DFT results

## SiBiSe3 in R-3
evGW@r2SCAN results
computed smallest direct gap: 1.750 eV

## Zr3HfSb2As2 in P3m1
r2SCAN+SOC results
energy of formation: -1.09 eV/atom

## ilmenite CdSnO3 in R-3, -1.2% uniaxial strain along [1-100]
evGW@r2SCAN results
computed smallest direct gap: 3.143 eV
experiment: unstrained CdSnO3 (ilmenite, R-3): band gap 3.07 eV

## La3Ni2O6 in I4/mmm, at 4 GPa
r2SCAN results
density of states within about 0.4 eV of the Fermi level: 0.188 states/eV per atom

## C16H10ZnN4S4 in C2, ε_biax = +2% in the (010) plane
MACE-MPA-0+D3(BJ) (machine-learned potential) results
volume: 12.5 Å³/atom

## Pd12Hf2TiSc in I4/mmm, uniaxially strained by -0.5% along [100]
SOGGA results
volume: 14.9 Å³/atom

## yttrium nickel borocarbide (YNi2B2C) in I4/mmm
r2SCAN results
density of states within about 0.2 eV of the Fermi level: 0.483 states/eV per atom

## AuAlTiSe4 in I-4
PBEsol results
mean electron mass: 0.95 m_e